- rutile VO2: GW (G0W0@HSE06) calculated direct gap Eg^dir 1.80 eV, calculated band gap with SOC 1.57 eV, energy separation between the spin-up and spin-down valence band maxima 0.63 eV, abs(E_CBM↑ − E_CBM↓) 0.71 eV, Z factor at the valence band edge 0.73, quasiparticle renormalization factor Z at the CBM 0.73 [measured: VO2 (monoclinic): band gap 0.7 eV (semiconducting phase below 67 C)]
- triclinic C30H24Cl6N4O8Zn2 [P-1]: r2SCAN+rVV10 per-atom electron population of the occupied C(2p) states 2.6, occupied C 2p band center relative to the valence band maximum -5.75 eV, per-atom electron population of the occupied O(2p) states 4.8, occupied O 2p band center relative to the valence band maximum -4.14 eV, per-atom electron population of the occupied Cl(3p) states 5.1, occupied Cl 3p band center relative to the valence band maximum -3.74 eV
- tetragonal Ti5NbAl4 [P4/mmm]: r2SCAN ε2^inter(0.5 eV) 43, ε2^inter(0.75 eV) 46, ε2^inter(1 eV) 44, ε2^inter(1.25 eV) 38, ε2^inter(1.5 eV) 31, ε2^inter(2 eV) 24
- MgMnCl4 [R-3m]: r2SCAN+U+rVV10 per-atom electron population of the occupied Mn(3d) states 5.2, occupied Mn 3d band center relative to the valence band maximum -2.82 eV, per-atom electron population of the occupied Cl(3p) states 5.7, occupied Cl 3p band center relative to the valence band maximum -2.62 eV
- KCrAs2OSe6 [C2]: r2SCAN+rVV10 magnetization M 0.00 Bohr magnetons per atom
- orthorhombic TbRu2CP [Cmcm]: HSE06 (remark: 4f levels left out) calculated bandgap energy 0.00 eV
- orthorhombic La2MnN3 [Immm]: r2SCAN maximum integrated spin magnetization within an atomic sphere 2.94 Bohr magnetons
- orthorhombic MgAl4 [Immm]: r2SCAN Al–Al nearest-neighbor distance 2.81 Å, Mg–Mg nearest-neighbor distance 2.89 Å
- tetragonal YPd4Ga2 [P42/mnm]: r2SCAN average Bader volume of Y 15.7 Å^3, average Bader volume of Pd 18.7 Å^3, average Bader volume of Ga 14.2 Å^3
- monoclinic CsBaCuBr4 [P21/m]: r2SCAN+rVV10 formation energy from the elements -1.78 eV atom⁻¹
- tetragonal Dy2CoGa8 [P4/mmm]: r2SCAN unscreened intraband plasma energy 5.14 eV, minimum principal-axis bare plasma energy ħω_p,min 3.32 eV, lowest plasmon energy 14.77 eV, LSPR quality factor −ε′/ε″ (λ = 633 nm) 0.13, solar absorptance at zero transmittance 36 %, visible transmittance T_vis at a film thickness of 10 nm 15 %
- tetragonal PaPd6In [P4/mmm]: r2SCAN ε2^inter(3 eV) 18, ε2^inter(5 eV) 10
- Ba2LaInO5 [Cmc21]: r2SCAN pressure coefficient of the band gap dE_g/dP 11.9 meV/GPa, calculated derivative of the band gap with respect to ln V -0.89 eV, calculated aV (lowest direct gap) -1.13 eV, inverse volume compressibility 74.9 GPa
- Cu2InF6 [C2/m]: HSE06 calculated Eg (one spin channel) 3.40 eV
- orthorhombic Ca3Cu2Ga2 [Pbcm]: r2SCAN Ca 3d PDOS at EF (states/eV/Ca atom) 0.39, Cu 3d PDOS at EF (states/eV/Cu atom) 0.12, Ga 4s PDOS at EF (states/eV/Ga atom) 0.025, Ga 4p PDOS at EF (states/eV/Ga atom) 0.71
- monoclinic Zn(H2SO4)2(HSO4)2 [P21/c]: r2SCAN+rVV10 elastic stiffness C44 11.7 GPa, elastic stiffness C55 16.5 GPa, elastic stiffness C66 25.3 GPa, elastic stiffness C15 -3.2 GPa, elastic stiffness C25 -2.9 GPa, elastic stiffness C35 4.8 GPa
- triclinic Y2Mn17C2 [P1]: r2SCAN magnetization M 0.16 Bohr magnetons per atom
- hexagonal Sc6PtBi2 [P-62m]: r2SCAN product of resistivity and electron mean free path along the least favourable axis 54.2 ×10⁻¹⁶ Ω m², spin polarization of the current 63 %
- triclinic C22H24CdCl2N8O2S2 [P-1]: r2SCAN+rVV10 per-atom electron population of the occupied Cd(4d) states 10, occupied Cd 4d band center relative to the valence band maximum -6.46 eV, per-atom electron population of the occupied C(2p) states 2.8, occupied C 2p band center relative to the valence band maximum -4.84 eV, per-atom electron population of the occupied O(2p) states 4.8, occupied O 2p band center relative to the valence band maximum -4.35 eV
- trigonal ScPaTiO6 [P-31c]: r2SCAN calculated min. direct gap (incl. SOC) 3.06 eV
- monoclinic Pd2Pt3Cu2 [C2/m]: r2SCAN cell volume per atom 14.2 Å3/atom
- tetragonal BaPdPtSb2 [I4/mmm]: r2SCAN+rVV10 unscreened intraband plasma energy 3.78 eV, minimum principal-axis bare plasma energy ħω_p,min 2.49 eV, lowest plasmon energy 12.30 eV, solar absorptance at zero transmittance 47 %, visible transmittance T_vis at a film thickness of 10 nm 34 %, hyperbolic window width 0.00 eV
- SrPdF6 [R-3]: HSE06 calculated bandgap energy 4.53 eV
- rhombohedral PbPuF6 [R-3m]: r2SCAN+U electric field gradient Vzz at Pb -1.62 ×10²¹ V/m², EFG asymmetry (Pb) 0.00, electric field gradient Vzz at F 6.24 ×10²¹ V/m², EFG asymmetry (F) 0.05